[r2SCAN meta-GGA] Fe₂PbNaO₆ [P1]: theoretical density = 6.26 g/cm³, formation energy with respect to competing phases = 70 meV per atom, cohesive energy per atom = 4.41 eV/atom
[r2SCAN+rVV10] ReAg₂Cl₆ [R3̄]: theoretical density = 5.04 g/cm³, formation energy with respect to competing phases = -30 meV per atom, cohesive energy per atom = 3.30 eV/atom
[r2SCAN meta-GGA] AlGaCdTe₄ [I4̄]: theoretical density = 5.19 g/cm³, formation energy with respect to competing phases = 0 meV per atom, cohesive energy per atom = 2.90 eV/atom
[r2SCAN meta-GGA] Zn₂Zr₇Te₂ [Imm2], spin-paired calculation: theoretical density = 6.99 g/cm³, cohesive energy per atom = 4.78 eV/atom, D(E_F) = 1.032 per eV per atom
[r2SCAN meta-GGA] SrHF [P4/nmm]: theoretical density = 3.74 g/cm³, cohesive energy per atom = 4.07 eV/atom
[r2SCAN meta-GGA] MnNbAs [P4/nmm]: theoretical density = 8.31 g/cm³, cohesive energy per atom = 4.65 eV/atom, D(E_F) = 0.535 per eV per atom
[r2SCAN+rVV10] MnCuAs [Pnma]: theoretical density = 7.17 g/cm³, formation energy with respect to competing phases = 51 meV per atom, cohesive energy per atom = 3.81 eV/atom
[DFT (PBE)] Nb₂PbS₂ [P3̄m1]: theoretical density = 7.06 g/cm³, formation energy with respect to competing phases = 210 meV per atom, cohesive energy per atom = 5.21 eV/atom, D(E_F) = 0.65 per eV per atom
[r2SCAN meta-GGA] PaNSe [P4/nmm]: theoretical density = 10.11 g/cm³, formation energy with respect to competing phases = -218 meV per atom, cohesive energy per atom = 6.58 eV/atom
[r2SCAN meta-GGA] Ca₅O₈Cl₂ [C2]: theoretical density = 2.83 g/cm³, formation energy with respect to competing phases = 30 meV per atom, cohesive energy per atom = 4.63 eV/atom
[r2SCAN meta-GGA] NH4FeS2 [I-42d]: theoretical density = 2.10 g/cm³, formation energy with respect to competing phases = 19 meV per atom, cohesive energy per atom = 3.53 eV/atom
[rev-vdW-DF2] S₅O₄ [I4̄]: theoretical density = 2.45 g/cm³, formation energy with respect to competing phases = 144 meV per atom
[r2SCAN meta-GGA] KH₄BO₄ [I4₁/a]: theoretical density = 2.06 g/cm³, cohesive energy per atom = 4.42 eV/atom
[r2SCAN meta-GGA] Ta₂O₅ [Pmmn]: theoretical density = 7.59 g/cm³, formation energy with respect to competing phases = 14 meV per atom, cohesive energy per atom = 7.38 eV/atom; vs measured: Ta2O5 (phase not stated): density = 8.2 g/cm³ (given as specific gravity), cohesive energy = 7.16 eV per atom (atomization enthalpy at 298 K, from measured heats, thermochemical cycle)
[r2SCAN meta-GGA] VK₂RbO₄ [Cc]: theoretical density = 3.12 g/cm³, formation energy with respect to competing phases = 37 meV per atom, cohesive energy per atom = 4.63 eV/atom
[r2SCAN+U] Cs7Na5Ce4F24 [R3m]: theoretical density = 4.40 g/cm³, formation energy with respect to competing phases = 30 meV per atom